First-principles data

r²SCAN+rVV10 gives a freestanding ZrO<sub>2</sub> membrane with (101) faces and 8 cation layers, derived from the monoclinic P21/c polymorph (no adsorbates) (remark: not checked against measurements) a tensile surface stress along the 5.23 Å in-plane lattice vector (compression negative) of 1.69 N/m, a surface stress τ transverse to the 5.23 Å unit-cell edge (τ > 0 tensile) of -0.25 N/m and a magnitude of the surface shear stress along the 5.23 Å cell edge of 0.03 N/m.